GGA-PBE predicts that a sheet of NbW2S5Se has a lattice constant a of 3.273 Å, a lattice constant b of 17.00 Å, a mean distance to the nearest neighbour of 2.438 Å and a height between the outermost atoms of 3.311 Å.
MACE-MPA-0 (machine-learned potential) gives Li₆O₂ClI [P4/mmm] a volume of 13.4 Å³ per atom.
LDA gives Ge₂SbScTe₅ [P3m1] a volume of 27.8 Å³ per atom.
LDA predicts that Cu3Sn [P63/mmc] (-3% biaxial strain in the (0001) plane, other dimensions held) (remark: doubtful) has an energy relative to the unstrained cell of 25.54 meV/atom.